Calculated properties

compound & space group & case & theory & remark & result \\
\hline
monoclinic Y$_{2}$NiF$_{8}$ & No. 12 & (110) face, t$_{film}$ = 11.0 Å & HSE06 & - & surface energy 1.02 J/m2 \\
tetragonal ordered BeSe$_{0.5}$Te$_{0.5}$ & No. 122 & P incorporated on the Se sublattice, 1/16 substitution & SevenNet-l3i5 (machine-learned potential) & - & substitution energy 1.00 eV \\
orthorhombic CaSn$_{2}$Te$_{3}$ & No. 71 & (001) face, t$_{film}$ = 13.4 Å & HSE06 & - & calculated smallest direct gap 0.651 eV \\
tetragonal Pd$_{2}$Ge & No. 139 & - & r²SCAN+rVV10 & - & energy of formation -0.44 eV/atom \\
monoclinic FeBi$_{2}$F$_{8}$ & No. 12 & (010) face, t$_{film}$ = 11.0 Å & r2SCAN & - & ionization energy 4.14 eV \\
LaIn6 & P4/nbm & (101) surface, 7.8 Å film & MACE-MPA-0 (machine-learned potential) & - & surface energy 0.46 J/m2 \\
tetragonal Zr$_{5}$RuFe$_{4}$ & No. 123 & - & r2SCAN & doubtful; without LO-TO splitting & top optical phonon 239 cm-1 \\
LaCoAl & Pbcm & - & HISS & doubtful: it relaxed to a cell whose proportions differ from the given one's by over 8% & density of states within about 0.4 eV of the Fermi level 0.299 states/eV per atom \\